Calculated properties

## cubic LaRh₃B in Pm3̄m
DFT-PBEsol results
remark: without LO-TO splitting
top zone-centre optical mode: 487 cm^-1

## rhombohedral ZrTa₄W₃C₈ in R3m
PET-MAD-S 1.6 (machine-learned potential) results
remark: without LO-TO splitting
top zone-centre optical mode: 671 cm^-1